NbHf2S3Te3 (P3m1, #156) was studied in HSE06+D3(BJ), where its average DOS within approximately ±0.2 eV of the Fermi level equals 0.358 states/eV per atom. SnIn2Pd4Ca (R-3m, #166) was studied in r²SCAN, where its average DOS within approximately ±0.2 eV of the Fermi level equals 0.316 states/eV per atom, its Voigt–Reuss–Hill shear modulus equals 28.33 GPa, its polycrystalline Young's modulus (Hill) equals 77.81 GPa, its elastic stiffness constant C11 equals 157.4 GPa, its elastic stiffness constant C12 equals 82.62 GPa and its elastic stiffness constant C13 equals 77.01 GPa.